Simulation summary

| Formula | Symmetry | Method | Elastic shear modulus [GPa] | E-modulus [GPa] |
|---|---|---|---|---|
| Ti3InO | Cmcm | r2SCAN | 65 | 169 |
| orthorhombic NaPb2S3 | Immm | r2SCAN | 25 | 63 |
| MgFePt6 | Fm-3m | r2SCAN | 94 | 248 |
| tetragonal ThMg2Si2 | P4/mmm | r2SCAN | 60 | 146 |